Calculated properties

Q: What does DD-RSH-CAM give for the point defect Fe(Al) in ordered In0.5Al0.5P (P-4m2)?
A: The minimum Fe–P interatomic distance in charge state 0 is 2.41 Å, the off-center distance of the Fe dopant, charge state 0 is 0.01 Å, the minimum Fe–P interatomic distance in charge state -1 is 2.46 Å and the off-center distance of the Fe dopant, charge state -1 is 0.00 Å.